{"formula": "cubic rhodium gallium germanide RhGaGe", "sg": "F-43m", "case": "wavelength: 800, thickness: 10", "xc": "GGA-PBEsol", "lowest plasma energy Ep over electric-field directions [eV]": 7.11, "R at 800 nm [%]": 71, "−ε1/ε2 at 800 nm": 0.95, "L*": 75, "CIE a*": 0.00, "CIELAB b*": -5}
{"formula": "rhombohedral sodium zirconium sulfide NaZrS2", "sg": "R-3m", "xc": "r²SCAN", "lowest plasma energy Ep over electric-field directions [eV]": 1.28, "solar absorption efficiency of a flat surface [%]": 60, "−ε1/ε2 at 633 nm": 0.00, "R at 633 nm [%]": 7, "luminous transmittance in daylight (10 nm film) [%]": 91, "reflectance contrast between polarisations at 633 nm [points]": 17}
{"formula": "monoclinic LuCI", "sg": "C2/m", "xc": "r2SCAN+rVV10", "lowest plasma energy Ep over electric-field directions [eV]": 0.74, "solar absorption efficiency of a flat surface [%]": 61, "−ε1/ε2 at 633 nm": 0.00, "R at 633 nm [%]": 34, "reflectance contrast between polarisations at 633 nm [points]": 63, "luminous transmittance in daylight (10 nm film) [%]": 87}
{"formula": "NbSe4", "sg": "Pccm", "xc": "r²SCAN", "lowest plasma energy Ep over electric-field directions [eV]": 0.66, "solar absorption efficiency of a flat surface [%]": 75, "luminous transmittance in daylight (200 nm film) [%]": 11, "R at 633 nm [%]": 22, "−ε1/ε2 at 633 nm": 0.00, "reflectance contrast between polarisations at 633 nm [points]": 10}